PBEsol gives Pca2₁ HfO₂ with 12.5% Ce on the cation sites ((001)-oriented film, ε = 0% (biaxial), one Hf₂₈Ce₄O₆₄ special quasirandom structure, monodomain, x1 along the long cell axis, x3 along P referenced to fluorite) (remark: not checked against measurements) a clamped-film piezoelectric coefficient d33,f along the film normal of -3.90 pm/V.
r²SCAN+rVV10 predicts that o-HfO₂ (Pca2₁, polar) with 1.56% of O sites vacant and uncompensated (single-domain (111)-oriented film, +2% biaxial strain, Hf₃₂O₆₃ supercell, axis 1 along the long axis, axis 3 along the polarization referenced to fluorite) (remark: not checked against measurements) has a clamped-film piezoelectric coefficient d33,f along the film normal of -0.85 pm/V.
r²SCAN predicts that wurtzite GaN with B on 4.17% of the cation sites ((0001) film at +3% biaxial strain, one quasi-random Ga46B2N48 cell, single domain) (remark: the same calculation in r2SCAN+rVV10 missed its lab check) has a clamped-film piezoelectric coefficient d33,f along the film normal of 3.03 pm/V.
r²SCAN predicts that polar orthorhombic (Pca21) Hf0.5Zr0.5O2 with Sr on 3.12% of the cation sites and compensating vacancies on 1.56% of the O sites ((001) film at -2% biaxial strain, one quasi-random Zr16Hf15SrO63 cell, single domain, axis 1 the long one and 3 along the polarization as counted from fluorite) (remark: not checked against measurements) has a clamped-film piezoelectric coefficient d33,f along the film normal of -1.85 pm/V.